{"compound": "trigonal Li14Cd2O9", "space_group": "P-3", "method": "r2SCAN meta-GGA", "formation energy [eV/atom]": -1.8}
{"compound": "monoclinic NaPb2InCl8", "space_group": "P2/m", "method": "r²SCAN+rVV10", "formation energy [eV/atom]": -1.5}
{"compound": "tetragonal ScTiCu4Ga2", "space_group": "P4/mmm", "method": "r2SCAN meta-GGA", "formation energy [eV/atom]": -0.3}
{"compound": "tetragonal Mn2Co2RhIrAl2", "space_group": "P-4m2", "method": "r2SCAN meta-GGA", "formation energy [eV/atom]": -0.6}
{"compound": "tetragonal KBaUO4", "space_group": "I4mm", "method": "r²SCAN+U", "formation energy [eV/atom]": -3.1}
{"compound": "tetragonal Y2MgIn", "space_group": "P4/mmm", "method": "r2SCAN meta-GGA", "formation energy [eV/atom]": -0.4}
{"compound": "monoclinic Ru2Sb3P", "space_group": "Pm", "method": "r2SCAN meta-GGA", "formation energy [eV/atom]": -0.3}
{"compound": "tetragonal LiTlMnBr4", "space_group": "I-4", "method": "r²SCAN+U+rVV10", "formation energy [eV/atom]": -1.2}
{"compound": "Sc4BC4", "space_group": "P4/mmm", "method": "r2SCAN meta-GGA", "formation energy [eV/atom]": -0.6}
{"compound": "hexagonal Ba2NiRuO6", "space_group": "P6_3/mmc", "method": "r²SCAN+U", "formation energy [eV/atom]": -2.0}
{"compound": "triclinic C12H12N2O6", "space_group": "P-1", "method": "r²SCAN+rVV10", "formation energy [eV/atom]": -0.4}
{"compound": "Pd6AuIn", "space_group": "P-6m2", "method": "r2SCAN meta-GGA", "formation energy [eV/atom]": -0.3}